Calculations on triclinic phosphorus pentaselenide (P2Se5) (P-1) (non-spin-polarized) with r²SCAN+rVV10 yield a ΔEf of 0.01 eV atom⁻¹.